DFT results

Calculations on Pd₂RhV₂ [I4/mmm] with r2SCAN yield an Im ε_inter at ħω = 0.5 eV of 89, an Im ε_inter at ħω = 0.75 eV of 82, an Im ε_inter at ħω = 1 eV of 55, an Im ε_inter at ħω = 1.25 eV of 45, an Im ε_inter at ħω = 1.5 eV of 40 and an Im ε_inter at ħω = 2 eV of 34.

With r2SCAN, we obtain for CaLaIrGe2 [C2/m] an intraband plasma frequency of 2.50 eV, an RMS Fermi velocity of 3.34 ×10⁵ m/s, an interconnect figure of merit ρλ of 28.8 ×10⁻¹⁶ Ω m², an ωp,min of 1.31 eV, a maximum plasma frequency of 3.51 eV and a ρλ along the most favorable axis of 16.1 ×10⁻¹⁶ Ω m².